Computed values

formula, space group, theory, lowest optical phonon frequency at Γ (imaginary shown as negative) [1/cm]
NbAl, "P-6m2, #187", r2SCAN, 177.9